DFT results

r²SCAN+rVV10 with HSE06 band edges run on Hf5Si3(10-10)/Y2O3(110) stack (remark: this method failed a lab check: a barrier's change between two metals on one substrate) finished: n-type SBH = 0.74 eV, p-type SBH = 4.94 eV
r²SCAN+rVV10 with HSE06 band edges run on Pbam PbZrO3(001) on I-42d AgAlS2(101) finished: valence band lineup (PbZrO3 measured from AgAlS2) = -1.05 eV, conduction band lineup (PbZrO3 measured from AgAlS2) = -0.71 eV
r²SCAN+rVV10 run on Tc(10-10)/triclinic HfZrO4(110) [baddeleyite (110)] stack (remark: this method failed a lab check: work of separation) finished: interface separation energy = 1.94 J/m²
r²SCAN+rVV10 run on P4mm BaTiO3(110) on Pnma LaCrO3(100) finished: interface separation energy = 3.31 J/m², shortest interfacial contact distance = 1.97 angstrom, interface dipole potential step ΔV = 0.00 eV
r²SCAN with HSE06 band edges run on NiBi2/GaN(000-1) (remark: this method failed its lab check) finished: n-type SBH = 1.45 eV, p-type SBH = 1.70 eV
dielectric-dependent PBE0 run on amorphous Hf0.9Nd0.1O1.95 on GaN (remark: a learned potential made the glass; 4f levels left out) finished: calculated insulator band gap = 6.124 eV
r²SCAN run on Ta5Si3/diamond(110) finished: interface energy E_int = 4.06 J/m²
r²SCAN+rVV10 run on RuAl(100)/Ba2SnO4(001) stack finished: shortest interfacial contact distance = 2.19 angstrom, interface dipole potential step ΔV = 3.09 eV
r²SCAN+rVV10 run on paratellurite-structured TeO2(100)–W(110) interface (remark: the interface didn't stay intact; this method failed its lab check) finished: work of interfacial separation per unit area = 3.66 J/m², work of adhesion (capped at twice the metal surface energy) = 3.66 J/m², Young contact angle θ_Y = 94 degrees
r²SCAN+rVV10 with HSE06 band edges run on MgF2(100) with a BaNiF6(11-20) overlayer finished: valence band lineup (BaNiF6 measured from MgF2) = 0.19 eV, conduction band lineup (BaNiF6 measured from MgF2) = -5.46 eV
a dielectric-dependent hybrid with spin–orbit coupling run on YScxIn1−xO3 (x = 0.25)/KTaO3 interface on a (001) SrTiO3 substrate finished: valence band lineup (YSc0.25In0.75O3 measured from KTaO3) = 0.361 eV, calculated band gap E_g of YSc0.25In0.75O3 = 5.513 eV, calculated band gap E_g of KTaO3 = 3.854 eV
dielectric-dependent PBE0 run on amorphous Sr0.8In0.2O0.67N0.29/4H-SiC stack (remark: a learned potential made the glass) finished: calculated insulator band gap = 2.273 eV
r²SCAN+rVV10 run on Ru2Si(010)/Si2N2O(110) stack (remark: this method failed a lab check: work of separation) finished: interface separation energy = 2.07 J/m²
r²SCAN run on WSi2/β-Ga2O3(001) finished: interface energy E_int = 1.89 J/m²
r²SCAN+rVV10 with HSE06 band edges run on HfSiO4(100) with a Ca3SiO(110) overlayer finished: valence band lineup (Ca3SiO measured from HfSiO4) = 5.44 eV, conduction band lineup (Ca3SiO measured from HfSiO4) = -1.29 eV
r²SCAN+rVV10 with HSE06 band edges run on monolayer MoTe2 on Ti(10-10) (remark: the sheet didn't stay whole; this method failed a lab check: a barrier's change between two contacts, against spectra) finished: n-type SBH = 0.742 eV, p-type SBH = 0.634 eV
r²SCAN+rVV10 run on Pnma Ir3Si4(100) on I4/mmm Pr2O2Te(101) finished: shortest interfacial contact distance = 1.67 angstrom, interface dipole potential step ΔV = 2.63 eV
r²SCAN+rVV10 run on LaCu2(10-11)/ScSe(100) stack finished: interface separation energy = 1.21 J/m², shortest interfacial contact distance = 2.53 angstrom, contact potential difference = 0.13 eV
r²SCAN+rVV10 with HSE06 band edges run on P-4m2 CdZnTe2(001) [zincblende (100)] on P-43n Ag3PO4(100) finished: valence band lineup (CdZnTe2 measured from Ag3PO4) = 1.01 eV, conduction band lineup (CdZnTe2 measured from Ag3PO4) = 0.77 eV
r²SCAN+rVV10 run on AgInSe2(110)/DyCl3(010) stack finished: interface separation energy = 0.17 J/m², shortest interfacial contact distance = 3.46 angstrom, interface dipole potential step ΔV = 0.13 eV
r²SCAN run on ErAs/SiGe(100) finished: interface energy E_int = 0.95 J/m²
r²SCAN run on PdSb on Si(110) finished: interface energy E_int = 0.53 J/m²
r²SCAN+rVV10 run on PtSi(100)/Mg3Nb6O11(10-10) stack finished: shortest interfacial contact distance = 1.72 angstrom, interface dipole potential step ΔV = 0.80 eV
HSE06 with spin–orbit coupling run on Zn0.625Mg0.375S0.4375Te0.5625/CdxMg1−xSe (x = 0.25) interface on a (001) InP substrate finished: conduction band lineup (Cd0.25Mg0.75Se measured from Zn0.625Mg0.375S0.4375Te0.5625) = -0.356 eV, valence band lineup (Zn0.625Mg0.375S0.4375Te0.5625 measured from Cd0.25Mg0.75Se) = 0.891 eV, calculated band gap E_g of Zn0.625Mg0.375S0.4375Te0.5625 = 2.320 eV, calculated band gap E_g of Cd0.25Mg0.75Se = 2.855 eV